First-principles data

formula & space group & theory & calculated band gap [eV] \\
\hline
PF$_{3}$ (trifluorophosphine) & R3m & HSE06+D3 & 7.5 \\